DFT results

| Crystal | Space group | System | Functional | Result |
|---|---|---|---|---|
| Mg<sub>2</sub>S<sub>3</sub>TeZn<sub>2</sub> | P3m1, no. 156 | - | hybrid DFT (HSE06) | theoretical energy band gap 1.14 eV |
| RaMgPH | P3m1 | +0.5% biaxial strain in the (0001) plane | HSEsol | V/N 22.0 Å³/atom |